Calculated properties

an O vacancy with added H near the interface of amorphous HfO2 on amorphous In2O3, 2.0 Å into the amorphous HfO2 from interface 1
functional: DFT (r2SCAN)
remark: one site in one model; includes a wider rearrangement of the stack; a lower structure may be missing; the passivant doesn't stay bonded at the defect; binding against interstitial H probably comes from the glass's unlike sites, not an attraction; not checked against measurements
Eb (positive if bound) vs. interstitial H 5.4 Å into amorphous HfO2, EF at mid-gap of amorphous In2O3: 0.42 eV